Calculated properties

wurtzite aluminium nitride in P6₃mc, no. 186, Mo incorporated on the Al sublattice, M_tot = 2 μ_B at q = +1, M_tot = 1 μ_B at q = 0 by r²SCAN (remark: the spin is unsure; such barriers missed their lab check, and real ones can be far lower) => ΔE_b for e⁻ capture (Marcus), initial charge state +1 0.27 eV, Marcus barrier for hole capture in charge state 0 2.38 eV
O-precovered W(110) (θ_O = 0.5 ML, 2×1, threefold hollows) after F adsorption to a coverage of 3.5 nm⁻², removal of one surface atom as W(g), in-plane supercell area: 1.13 nm2 by r²SCAN+rVV10 (remark: not checked against measurements; an upper bound) => ΔE_removal at the most favorable site found, with any ligands drawn from the surface 9.68 eV
hydroxyl-covered monoclinic HfO₂(001) with a bridging OH density of 7.6 × 10¹⁴ cm⁻², C atom (in C5HF6O2; bonded to 3 F and C; one of 2 alike) of reacted hexafluoroacetylacetone (enol) (split into C5HF6O2 (on Hf) and H (on O)), areal coverage of 0.95 per square nanometer by r²SCAN ΔSCF on r²SCAN+rVV10 geometries (remark: not checked against measurements; other products may be lower) => C 1s core-level shift relative to C bonded to 3 F and C in gas-phase Hhfac, averaged over 2 such atoms -1.62 eV, initial-state part of the C 1s shift (relative to C bonded to 3 F and C in gaseous Hhfac, a mean over 2 such atoms) -0.69 eV, final-state (screening) part of the C 1s shift (relative to C bonded to 3 F and C in gaseous Hhfac, a mean over 2 such atoms) -0.93 eV
macedonite (lead titanium oxide), Mn incorporated on the Pb sublattice by DD-RSH-CAM (remark: less sure for a partly filled d or f shell; a less sure level; this method missed its lab check) => trap level E_t − E_v (+/0) 1.32 eV, trap depth E_c − E_t (+/0) 2.54 eV, trap level E_t − E_v (0/-) 2.98 eV, trap depth E_c − E_t (0/-) 0.88 eV
Si in Fd-3m, interstitial Li at the Frank partial of interstitial type, Burgers vector 1/3⟨111⟩, line along ⟨110⟩, fault plane (111), core structure: 5/7 ring, with every atom fourfold, one defect per 15.4 Å of line by r²SCAN (remark: this method missed its lab check) => dislocation binding energy of the defect with charge +1, positive if attractive 0.30 eV
As vacancy close to the interface between Al₂O₃ and the As-terminated GaAs(001) surface, 0.7 Å into the GaAs from interface 1, the upper As-terminated (001) face of GaAs against Al₂O₃, site bonded to 2 Al + 2 Ga by HSE06 (remark: one site in one model; the defect moves or rebonds away from this site) => net spin moment of the cell at charge -1 0.00 Bohr magnetons, shortest Ga···Ga separation across the vacancy, charge state -1 2.43 Å
bare TiN(100), ordered monolayer of the carboxylic acid C13H23F3O2 (R-COOH → RCOO* + ½ H2, R = 12,12,12-trifluorododecyl), 3.2 molecules per nm², 2 per cell by rev-vdW-DF2 (remark: not checked against measurements) => ΔE_rxn per molecule (vs uncoated surface + gas, negative if favourable) -3.14 eV, area-normalized reaction energy with respect to the uncoated substrate and the vapor (negative values favorable) -10.0 eV/nm², work function of the bare surface 3.18 eV
cubic zinc(II) sulfide, H interstitial, charge +1, atom: S with 1 H at 1.35 Å and 3 Zn at 2.40 to 2.41 Å, 1.3 Å from the defect by r²SCAN ΔSCF (remark: such values missed their lab check, which had only other elements) => S 2p core-electron binding energy shift (ΔCEBE) relative to the pristine lattice 1.68 eV, initial-state contribution to the S 2p core-level shift relative to the perfect crystal 1.42 eV, core-hole screening component of the sulfur 2p XPS chemical shift vs. the defect-free crystal 0.26 eV